First-principles data

We ran HSE06+D3 on C9H6FNO3Se in P-1 and found that its mean electron effective mass is 3.17 m_e. We ran LDA (VWN) on As4CaCd5 in P-3m1, trigonal and found that its density of states within about 0.2 eV of the Fermi level is 0.180 states/eV per atom. When AmO2 in Fm-3m (+0.75% biaxial strain in the (001) plane) is calculated with r2SCAN, the lowest optical phonon at the zone centre (negative if imaginary) is 335.3 cm⁻¹. We ran r2SCAN+D3(BJ) on I in I4/mmm (at 4 GPa) and found that its theoretical band gap is 0.0 eV. In experiments on I (Cmce) at ambient pressure, the band gap is 1.3 eV. We ran r2SCAN on B-O5Ta2 in C2/c, monoclinic (+1.5% uniaxial strain along [100]) and found that its energy relative to the unstrained cell is 2.121 meV/atom and its uniaxial stress, positive in tension is 3.969 GPa. When Al6BN8Sc in P3m1, trigonal is calculated with PBEsol, the mean electron effective mass is 1.20 m_e. We ran PBEsol on Au2Mo in Cmcm, orthorhombic and found that its volume is 16 Å³/atom. When ordered Hg0.4Zn0.6S in R3m, rhombohedral is calculated with HSE06, the theoretical smallest direct gap is 1.613 eV. We ran MACE-MPA-0 (machine-learned potential) on BrI2Pt in C2/c, monoclinic (+2% biaxial strain in the (001) plane) and found that its volume is 36 Å³/atom. We ran r2SCAN on coesite (O2Si) (+2% biaxial strain in the (100) plane) and found that its hole mass (harmonic mean over directions) is 3.134 m_e, its median energy of the optical transitions is 14.25 eV, its energy relative to the unstrained cell is 5.624 meV/atom and its mean in-plane stress, positive in tension is 4.172 GPa. When Cs2F6KSb in Fm-3m, cubic is calculated with HSE06, the theoretical smallest direct gap is 5.476 eV and the median energy of the optical transitions is 13.42 eV. We ran r2SCAN on SiV in P213, cubic and found that its theoretical band gap is 0.0 eV. We ran r2SCAN+D3(BJ) on Hf3Te8V in R-3m, rhombohedral (remark: doubtful) and found that its density of states within about 0.4 eV of the Fermi level is 0.393 states/eV per atom and its largest spin moment on one atom is 1.799 μB. We ran HSE06 on Mg2Se3Sn5Te4 in Imm2, orthorhombic and found that its theoretical smallest direct gap is 0.505 eV. We ran LAK on Al2C2Hf3Ta in P-3m1, trigonal (P-3m1 order with 17% unlike pairs) and found that its density of states within about 0.4 eV of the Fermi level is 0.282 states/eV per atom. We ran MACE-MPA-0 (machine-learned potential) on Ca2Pd9Sr in R-3m, rhombohedral (remark: without LO-TO splitting) and found that its highest zone-center phonon frequency is 221 cm-1.